Computed values

When ScZr₃O (100) (space group Pm3̄m) is calculated with r2SCAN, the surface energy σ is 1.45 J m⁻².
We ran PBEsol on Tc₂Ge (space group Pnma) and found that its magnetization M is 0.00 Bohr magnetons per atom.
We ran Boltzmann equation in r2SCAN on Rb₂InGe₄As₇ (space group Cm) and found that its off-diagonal fraction κOD/κL at room temperature (BTE, r2SCAN) is 5.00 % and its mean phonon Γ/ω at room temperature (r2SCAN BTE) is 1.50 %.
When Cd₂Sn₂AsP₃ (space group C2) is calculated with HSE06, the theoretical energy gap is 0.91 eV.
When SrLaPb₆ (space group P4/mmm) is calculated with r2SCAN, the enthalpy of formation is -0.49 eV atom⁻¹.
We ran r2SCAN on Mg7Pt2Au2 (space group I4/mmm) and found that its B0 is 81 GPa.
We ran r2SCAN on CaZr₂Ir₂ (101) (space group I4/mmm) and found that its surface energy σ is 1.52 J m⁻².
We ran r2SCAN on Ta5W4 (space group I4/mmm) and found that its shear modulus G is 73 GPa and its tensile modulus is 200 GPa.
When Al₂Te₅ (space group C2/m) is calculated with rev-vdW-DF2, the mean atomic volume is 32.1 Å^3/atom.
We ran r2SCAN on YBiO₃ (space group R3c) and found that its lattice thermal conductivity along the a axis at room temperature from the Boltzmann transport equation with r2SCAN is 3.30 W/m-K, its r2SCAN lattice thermal conductivity κL in the b direction at room temperature from the phonon Boltzmann equation is 3.30 W/m-K, its κL along c at room temperature (r2SCAN-BTE) is 3.42 W/m-K, its phonon mean free path at which the normalized cumulative κL reaches 0.5 (BTE with r2SCAN, T = 300 K) is 33.8 nm, its average LTC at room temperature excluding isotope scattering, from r2SCAN Boltzmann transport calculations is 3.34 W/m-K and its proportion of heat-carrying phonon scattering due to four-phonon interactions in an r2SCAN BTE calculation at room temperature is 13.9 %.
We ran Boltzmann equation in r2SCAN on Cu₂HgSnSeS₃ (space group Cm) and found that its off-diagonal fraction κOD/κL at room temperature (BTE, r2SCAN) is 5.08 % and its mean phonon Γ/ω at room temperature (r2SCAN BTE) is 3.70 %.
When nickel tantalate (space group P4₂/mnm) (temperature: 300) is calculated with Boltzmann equation in the hybrid HSE06 (remark: without scattering by spins), the orientationally averaged κph at room temperature from the BTE with HSE06 force constants is 6.61 W/m-K.